DFT results

With r²SCAN+rVV10, we obtain for initially bare Rh(111), after adsorbing 4.0 I per nm² (0.75 nm² cell) (remark: from a provisional projection; r2SCAN+rVV10's magnetism here may be an artefact) a mean I-Rh ICOHP (added I bonded to 3 Rh, in an fcc hollow) of -1.79 eV and a mean I-Rh bond order ICOBI (added I bonded to 3 Rh, in an fcc hollow) of 0.31.